Calculated properties

Sn impurity at the bcc Mo Σ7 (321)[-111] symmetric tilt GB, Mo-site substitution at the site of greatest compression, GB area per solute 0.93 nm² / r2SCAN (remark: this method missed its lab check) / segregation energy ΔE_seg from a bulk Mo substitutional site (negative if bound) -0.42 eV